First-principles data

r2SCAN meta-GGA gives the (010) surface of Ge2Si2C (Cm) (7.2 Å film) a specific surface energy of 1.35 J/m². r2SCAN meta-GGA gives Mo$_3$TaW$_5$ (#44) an average distance d$_{avg}$ from Ta to the 8 nearest atoms of 2.777 angstrom. r2SCAN meta-GGA gives a neutral Cd vacancy (V$_{Cd}$) (next to 3 S and 1 Se) in CdS$_2$SeZn$_2$ (#8) (36-atom cell) an average displacement of first-nearest-neighbor atoms away from the defect site of -0.193 angstrom and a displacement d$_{max}$ of the most displaced host atom of 0.200 angstrom. vdW-DF2 predicts that a BaBiK(11$\bar{2}$0) slab (#194) (12.1 Å film) (remark: doubtful) has a workfunction of 3.18 eV. WC gives a Sc$_2$Te$_3$(010) slab (#11) (8.1 Å film) (remark: doubtful: it includes the strain energy of another functional's geometry) a specific surface energy of 0.61 J/m². DFT (PBEsol) predicts that Ag$_5$Pd$_3$ (#65) has a DOS near E$_F$ (about ±0.4 eV) of 0.436 states/eV per atom. DFT (PBEsol) gives the (110) surface of La2NiGa6 (Fm-3m) (9.4 Å film) a DOS near E$_F$ (about ±0.2 eV) of 0.465 states/eV per atom. r²SCAN+SOC predicts that Al$_4$HfTi$_2$ (#139) has a calculated energy gap of 0.00 eV. r2SCAN meta-GGA gives a neutral Ga-on-Ag antisite (site 1 of 3) in La2Ag4ZnGa3 (P-4m2) (30-atom cell, from the pure elements) a formation energy E$_f$ of -0.73 eV. r²SCAN+D4 gives a wurtzite MgS(11$\bar{2}$0) slab (14.1 Å film) (remark: doubtful: it includes the strain energy of another functional's geometry) a specific surface energy of 0.73 J/m². HSE06 hybrid DFT gives Se at the As position (Se$_{As}$) (site 2 of 2) in AsGa$_2$InP$_2$ (#156) (1 in 6) a calculated widest gap in the density of states around E$_F$ of 1.110 eV and a calculated electronic gap between occupied and empty levels of 0.000 eV. SCAN+rVV10 gives a two-dimensional crystal of Sb$_2$SeTe$_2$ (#12) (1 layer) an electron affinity (EA) of 4.50 eV. BEEF-vdW gives a neutral Si vacancy (V$_{Si}$) (next to 4 Ge) in CGe$_5$Si$_4$Sn$_2$ (#146) (24-atom cell) a DOS near E$_F$ (about ±0.4 eV) of 0.252 states/eV per atom. r2SCAN meta-GGA predicts that Ge$_4$Sn$_3$ (#12) has a calculated energy gap of 0.00 eV. OFR2 predicts that a neutral Ag vacancy (V$_{Ag}$) (14-fold site) in Ag$_3$Sc$_4$Zr (#123) (32-atom cell) has a DOS near E$_F$ (about ±0.4 eV) of 1.096 states/eV per atom. vdW-DF2 gives the (110) surface of ScNbO4 (C2/c) (9.0 Å film) an electron affinity (EA) of 3.18 eV.